Simulation summary

lead hafnium titanium oxide Pb2HfTiO6 (#225), uniaxial strain ε = +2.4% along [110]; SevenNet-0 (machine-learned potential); energy difference ΔE with respect to the unstrained lattice 3.636 meV/atom; uniaxial tensile stress (negative in compression) 3.763 GPa
tungsten niobium carbide W4NbC5 (#139); r2SCAN (remark: doubtful: it includes the strain energy of another functional's geometry); formation energy per atom 0.06 eV/atom